DFT results

compound & system & method & remark & transition level above valence band of Ge (0/-1) [eV] \\
\hline
interstitial H atom near the interface of a GeO$_{2}$ layer on Ge(110) & on the a-GeO$_{2}$ side, 0.9 Å from interface 2, bonds to O: 1 at charge +1, 1 at charge -1 & r2SCAN & one site in one model; a metastable level in HSE06; includes a wider rearrangement of the stack; the H stays a proton, with its electrons on the stack's own atoms; the same calculation in HSE06 missed its lab check & 0.19 \\